With rVV10, we obtain for MgTl2S4 (R-3m) a Hill shear modulus of 13.84 GPa, a Young's modulus E in the Hill approximation of 36.88 GPa, an elastic stiffness coefficient c11 of 65.67 GPa, an elastic stiffness coefficient c12 of 32.40 GPa, an elastic stiffness coefficient c13 of 18.99 GPa and an elastic stiffness coefficient c33 of 60.70 GPa.
With HISS, we obtain for rubidium cadmium iridium bromide (RbCdIrBr6) (P312, No. 149) a Hill shear modulus of 6.84 GPa, a Young's modulus E in the Hill approximation of 17.93 GPa, an elastic stiffness coefficient c11 of 35.98 GPa, an elastic stiffness coefficient c12 of 17.21 GPa, an elastic stiffness coefficient c13 of 9.21 GPa and an elastic stiffness coefficient c33 of 15.58 GPa.
With PET-OMat-S (machine-learned potential), we obtain for Pb3 S1 Se2 (C2/c, No. 15) a Hill shear modulus of 23.61 GPa, a Young's modulus E in the Hill approximation of 60.68 GPa, a Poisson's ratio (Voigt–Reuss–Hill average) of 0.285, a longitudinal sound velocity v_l (polycrystalline) of 3.185 km/s, a transverse elastic wave velocity in the polycrystal of 1.747 km/s and an elastic Debye temperature θ_D of 188.7 K.
With PET-MAD-S 1.6+D3(BJ) (machine-learned potential), we obtain for Ge1 In2 Mg1 N4 (I-42m, No. 121) a Hill shear modulus of 72.23 GPa, a Young's modulus E in the Hill approximation of 186.4 GPa, an elastic stiffness coefficient c11 of 208.4 GPa, an elastic stiffness coefficient c12 of 112.7 GPa, an elastic stiffness coefficient c13 of 124.9 GPa and an elastic stiffness coefficient c33 of 191.3 GPa.